{"formula": "ordered NaBr₀.₅I₀.₅", "sg": "P4/mmm, No. 123", "xc": "HSE06", "energy of formation [eV per atom]": -1.59}
{"formula": "MgPb₃SnTe₅", "sg": "R3̄m, No. 166", "case": "R3m ordering, 14% unlike pairs", "xc": "PBEsol", "energy of formation [eV per atom]": -0.43}
{"formula": "CuNiCl3I", "sg": "P1", "xc": "HSE06", "remark": "not the ground state; doubtful: it includes the strain energy of another functional's geometry", "energy of formation [eV per atom]": -0.65}
{"formula": "Hf2SnSe4Te2", "sg": "C2/m", "xc": "r2SCAN+D3(BJ)", "energy of formation [eV per atom]": -0.96}
{"formula": "ZrPd₂O₆", "sg": "P3̄1m, No. 162", "xc": "PBEsol", "energy of formation [eV per atom]": -1.38}
{"formula": "Ti₅In₂N₃", "sg": "R3̄m, No. 166", "xc": "PBEsol", "energy of formation [eV per atom]": -1.37}
{"formula": "CuGe2P3", "sg": "Cc", "xc": "r2SCAN", "energy of formation [eV per atom]": -0.14}
{"formula": "Zr₄IrZn₃", "sg": "Pmmm, No. 47", "xc": "r2SCAN", "remark": "doubtful: it relaxed to a cell whose proportions differ from the given one's by over 8%", "energy of formation [eV per atom]": -0.47}